Compound, Space group, System, Method, Result
C14 Laves phase KAg2(10-10) slab, -, 14.9 Å thick, DFT-r2SCAN, E_vac − E_F 2.3 eV
TmAl3, Pm-3m, "(111) surface, 7.2 Å film", DFT-PBEsol, electronic DOS in a window of about ±0.2 eV centered on the Fermi energy 2.555 states/eV per atom; spin polarization near the Fermi level -66.28 %; maximum local spin moment 1.338 μ_B
As1 Mn1 S4, -, "neutral antisite S on the As sublattice in a sheet, 36-atom simulation cell", DFT-PBEsol, E_vac − E_F 5.5 eV
C1 O8 Si3, "C2, No. 5", -, DFT-r2SCAN, electron effective mass 0.59 mₑ